Simulation summary

amorphous HfO2 with 6.7 OH per nm², (cyclopentadienyl)tris(dimethylamido)hafnium adsorbed on a full inhibitor layer of 3-hexyne (bound by hexyne + H* → C6H11*; 2.5 per nm²), less one molecule per cell,, 1.19 nm² cell, gas at 10 Pa
functional: transition-state theory on HSE06-D3(BJ)//r2SCAN+rVV10
remark: not checked against measurements; one patch of a glass that a learned potential made; with estimated vibrations
log10 of the equilibrium fractional coverage by the intact molecule, ignoring reactions (250 °C): -4.3

wurtzite GaN with Sr on 25% of the cation sites and Sn on 25% of the cation sites, stress-free, one quasi-random Ga24Sr12Sn12N48 cell
functional: r2SCAN+rVV10
density: 5.829 g/cm³

I substituted for one Mo atom 2.3 Å beneath the Mo/Si-terminated tetragonal MoSi2(110) surface, I moves off-site on relaxation
functional: RPBE on rescaled rev-vdW-DF2 geometries
remark: the same calculation in rev-vdW-DF2 missed its lab check on pure metals; a host atom moved far off its site; metastable, as a structure with a displaced host atom lies over 1 eV lower
substitution energy (I taken from gaseous HI minus ½ H2, Mo returned to solid Mo): 6.34 eV
segregation energy (from the like site 4.6 Å deep, negative if this site is favored): -2.09 eV

an O vacancy holding two H in amorphous In-Zn oxide (In:Zn = 1:2), 7 sampled sites that can trap electrons, Fermi level at the conduction band minimum
functional: HISS
remark: a learned potential made the glass; not checked against measurements
share of sites whose stable charge is +2: 100 %

bare Mo(110), one impact of a neutral 25 eV F atom, incident along the normal, on a line that passes 0.87 Å from Mo at the top and 0.84 Å from Mo 2.1 Å below the top, slab at 0 K, at the moment of the greatest force on the projectile
functional: PBEsol on r2SCAN geometries
remark: not checked against measurements; one trajectory, not a mean
potential energy (relative to the slab at rest and the projectile far away): 10.06 eV

HCOOH/α-cristobalite SiO2(101), single-silanol density 4.9 nm⁻², undissociated, 0.61 molecules/nm²
functional: r2SCAN+rVV10
deformation energy of the surface: 0.26 eV
deformation energy of the adsorbate: 0.09 eV
interaction energy of the deformed adsorbate and surface: -1.21 eV
nonlocal dispersion term of the adsorption energy: -0.13 eV
zero-point energy change on adsorption: 0.05 eV
highest harmonic wavenumber of the adsorbate: 3080 cm-1

antipolar orthorhombic (Pbca) HfO2 with Ca on 6.25% of the cation sites and compensating vacancies on 3.12% of the O sites, stress-free, one quasi-random Hf30Ca2O62 cell
functional: r2SCAN+rVV10
effective coordination number of Ca: 5.8
mean bond length of Ca: 2.308 Å
effective coordination number of Hf: 6.6
mean bond length of Hf: 2.126 Å
effective coordination number of O: 3.4
mean bond length of O: 2.130 Å

amorphous-phase InGaZnO4, O atom (bonded to 1 In and 2 Ga; 3.37 Å from the defect) at an O vacancy holding one H (charge -1; as H on metal; the missing O was bonded to 3 In and 1 Zn; nearest metals Zn at 1.6 Å, In at 1.9 Å, In at 2.4 Å, In at 2.4 Å and Ga at 3.5 Å)
functional: DFT (r2SCAN)
remark: not checked against measurements; a learned potential made the glass; metals trap two of the electrons, and in HSE06 such forms are almost never as stable as charge +1; without the cell's charged background, about 0.2 eV higher per unit of positive charge; with the core hole its sign may differ
initial-state O 1s binding-energy shift (relative to its element's mean in the defect-free film): 0.02 eV
initial-state O 1s binding-energy shift (relative to the same atom without the defect): -0.15 eV

gas-phase dissociation MoO2Cl(NMe2) → MoO2Cl + NMe2
functional: PBE0-D3(BJ)//ωB97X-D3(BJ)
remark: not checked against measurements
bond dissociation energy at 0 K: 3.61 eV

single gas-phase pair of neutral Rb and Tl atoms, lowest electronic state found, head-on collision, vs. center-of-mass energy
functional: scalar-relativistic LDA
remark: not checked against measurements
distance of closest approach (at 300 eV): 0.973 Å
distance of closest approach (at 1000 eV): 0.722 Å
distance of closest approach (at 3000 eV): 0.525 Å

MgO(100) (clean surface), surface O atom (bonded to 5 Mg, and to C of the adsorbate; 0.3 Å above the adsorbate-free surface's top heavy atom) beside intact adsorbed HCOOH, areal coverage of 0.71 per square nanometer
functional: r2SCAN ΔSCF on r2SCAN+rVV10 geometries
remark: at best metastable, as a reacted form is lower
core-level O 1s binding energy (from the vacuum level of the adsorbate-free surface, calibrated to one measured line): 535.71 eV
core-level O 1s binding-energy shift (relative to the substrate's own line): 1.84 eV
initial-state part of the O 1s shift (relative to the substrate's own line): 1.71 eV
final-state (screening) part of the O 1s shift (relative to the substrate's own line): 0.13 eV

Hf5Ge3 (P63/mcm), relaxed using the r2SCAN functional
functional: HSE06 + Boltzmann transport with a constant relaxation time
remark: the same calculation in r2SCAN missed its lab check on Hall coefficients for a constant mean free path
ordinary weak-field Hall coefficient at 295 K (negative if electron-like) (field along a): -1.25 ×10⁻¹⁰ m³/C
ordinary weak-field Hall coefficient at 295 K (negative if electron-like) (field along c): 12.3 ×10⁻¹⁰ m³/C
ordinary weak-field Hall coefficient at 295 K (negative if electron-like) (averaged over directions): 3.28 ×10⁻¹⁰ m³/C

adsorbate-free Ru(0001), C atom (in CH3; bonded to 3 H, and to 3 Ru of the surface) of reacted AlMe2Cl (split into CH3Al (on Ru), CH3 (on Ru) and Cl (on Ru)), areal coverage of 0.99 per square nanometer
functional: r2SCAN+rVV10
remark: other products may be lower
shortest bond length C-H: 1.11 Å
longest bond length C-H: 1.12 Å
bond length C-Ru (to the surface): 2.29 Å
height above the adsorbate-free surface's top heavy atom: 1.7 Å

surface reaction Al(CH3)3F* + TiF3* ⟶ Al(CH3)2F* + Ti(CH3)F3* on the Al-terminated Al3Ti(110) slab
functional: rev-vdW-DF2
remark: this method puts whole depositions too far uphill
reaction energy (each species adsorbed separately): -1.04 eV

gas-phase dissociation MoMeF2 → MoF2 + CH3
functional: ωB97M-V//ωB97X-D3(BJ)
remark: not checked against measurements
bond dissociation energy at 0 K: 2.64 eV

otherwise H-covered GaN(0001), with one Sc atom in the nearest like top site that isn't bonded to the site, reaction NH2* + H* → NH3(g) (recombinative desorption) at two neighbouring top atoms (Ga-NH2 and Ga-H), H on three top atoms in four, 1.05 nm² cell
functional: r2SCAN+rVV10
remark: the surface rearranged as it relaxed
N-H distance at the transition state (a bond that the reaction forms): 1.37 Å
Ga-H distance at the transition state (a bond that the reaction breaks): 1.86 Å
Ga-N distance at the transition state (a bond that the reaction breaks): 1.96 Å
lower bound on the transition state's imaginary frequency: 1191 cm-1

rhombohedral yttrium oxyfluoride (R-3m), substitutional Ru impurity at the Y site
functional: DD-RSH-CAM
emission width at 300 K (hole capture at charge -1): 0.75 eV

La,Ce-codoped m-ZrO2 (P21/c), 12.5% La and 6.25% Ce per cation site, compensating V_O on 3.12% of O sites, 0 GPa, Zr26La4Ce2O62 quasirandom supercell, single configuration
functional: DFT (r2SCAN)
mean static permittivity (at fixed strain): 22.6
lowest principal static permittivity (at fixed strain): 19.6
middle principal static permittivity (at fixed strain): 23.1
highest principal static permittivity (at fixed strain): 25.2

amorphous In-Ga-Zn oxide (In:Ga:Zn = 5:1:6), In atom (bonded to 4 O; 3.74 Å from the defect) at an O vacancy (charge +2; the missing O was bonded to 2 In and 2 Zn; nearest metals Zn at 1.9 Å, In at 2.2 Å, In at 2.3 Å, Zn at 2.6 Å and Ga at 3.2 Å)
functional: HSE06 on r2SCAN geometries
remark: such values missed their lab check, which had only other elements; a learned potential made the glass
quadrupole coupling C_Q of ¹¹⁵In: 203 MHz

decomposition of chemisorbed or physisorbed SiF2I to surface-bound SiF2 and I on Ni/Si-terminated NiSi(111)
functional: rev-vdW-DF2
remark: not checked against measurements
reaction energy (each species adsorbed separately): -0.51 eV

3C-silicon carbide, substitutional H impurity at the C site
functional: hybrid DFT (HSE06)
distance from the H atom to its nearest neighbour, Si (charge +3): 1.94 Å
displacement of the H atom from the lattice site (charge +3): 0.20 Å
distance from the H atom to its nearest neighbour, Si (charge +1): 1.61 Å
displacement of the H atom from the lattice site (charge +1): 1.04 Å
distance from the H atom to its nearest neighbour, Si (charge 0): 1.61 Å
displacement of the H atom from the lattice site (charge 0): 0.94 Å

thermal ALD of WSi2 on the Si-terminated (112) face of WSi2 in its tetragonal structure (W(CH3)6 pulse, then SiH4 pulse, then H2 pulse), doses: 10 Pa for 2 s then 100 Pa for 10 s then 100 Pa for 10 s, with 5 s purges
functional: a mean-field microkinetic model on optB88-vdW//rev-vdW-DF2 (worse than guessing on published processes)
remark: this model missed its lab check; growth from the precursor alone may be false; the model has no sink for the precursor's carbon, so any that stays limits growth; saturation is unsure, as dense layers rebuild the surface; no growth of WSi2, with solid WC favoured; that may be false, as this functional puts deposition too far uphill; not yet steady
net Si growth per cycle (100 °C): -0.0054 atoms/nm²
net W growth per cycle (100 °C): 0.00 atoms/nm²

clean copper (111) surface, Hf(NO3)4 adsorbed on a full inhibitor layer of acetylacetone (enol) (bound by Hacac → C5H7O2* + ½ H2; 2.7 per nm²), less one molecule per cell,, 1.48 nm² supercell
functional: optB88-vdW//r2SCAN+rVV10
remark: not checked against measurements
molecular adsorption energy (negative if bound): -1.82 eV

Al6Re (Cmcm), Al vacancy
functional: DFT (PBEsol)
remark: the same calculation in r2SCAN missed its lab check on diffusion in compounds
migration barrier (along a): 0.76 eV
activation energy of diffusion, formation plus migration (along a, stoichiometric crystal at 300 °C): 2.01 eV
migration barrier (along b): 0.57 eV
activation energy of diffusion, formation plus migration (along b, stoichiometric crystal at 300 °C): 1.82 eV
migration barrier (along c): 0.43 eV
activation energy of diffusion, formation plus migration (along c, stoichiometric crystal at 300 °C): 1.67 eV